With HSE06 on r2SCAN+rVV10 geometries, we obtain for polar Pca2₁ HfO2 with anion-site N at 3.12% and charge-compensating O vacancies at 1.56% of the O sites ((001) film, biaxial strain of 0%, Hf32O61N2 cell, uniform switching where the spacer layers take over the polar role and vice versa) a calculated band-gap energy (at the transition state) of 5.00 eV.